DFT results

| crystal | symmetry | system | theory | remark | A_iso(³³S) [MHz] | dipolar part T of the ³³S hyperfine tensor (A∥ = A_iso + 2T) [MHz] |
|---|---|---|---|---|---|---|
| 3C-gallium phosphide | - | Ga vacancy defect complexed with a S-for-P substitution (Vac_Ga–S_P), charge -1, spin 1/2, about Cs symmetry, nucleus: S with 3 Ga at 2.34 to 2.35 Å, part of the defect, 3.77 Å from the atom with the most spin | PBEsol on HSE06 geometries | the isotropic part lacks core polarization | -0.67 | 0.45 |
| hexagonal gallium nitride | - | S-for-N substitution complexed with a Ca-for-Ga substitution (S_N–Ca_Ga), charge +1, spin 1/2, about Cs symmetry, nucleus: S with 3 Ga at 2.23 to 2.24 Å and 1 Ca at 2.53 Å, part of the defect, 3.55 Å from the atom with the most spin | PBEsol on HSE06 geometries | the isotropic part lacks core polarization | -0.25 | 1.06 |
| 4H-silicon carbide | - | S-for-C substitution complexed with a Mg-for-Si substitution (S_C–Mg_Si), 4H polytype, charge +1, spin 1/2, on the quasi-cubic site of C and the quasi-cubic site of Si, about C1 symmetry, nucleus: S with 3 Si at 2.16 to 2.17 Å and 1 Mg at 2.36 Å, part of the defect, 3.29 Å from the atom with the most spin | HSE | the isotropic part lacks core polarization | -3.63 | 0.58 |
| diamond cubic silicon | Fd-3m | substitutional Zn atom complexed with a substitutional S atom (Zn_Si–S_Si), charge +1, spin 1/2, about Cs symmetry, nucleus: S with 3 Si at 2.34 to 2.35 Å and 1 Zn at 2.59 Å, part of the defect, 4.03 Å from the atom with the most spin | PBEsol on HSE06 geometries | probably depends on the cell's size; the isotropic part lacks core polarization | -0.57 | 0.64 |